Ge5Si2C9 (P1) | GFN1-xTB (tight binding) (remark: doubtful: it relaxed to a cell whose proportions differ from the given one's by over 8%) | near-Fermi-level density of states (DOS, window half-width ≈ 0.4 eV): 0.206 states/eV per atom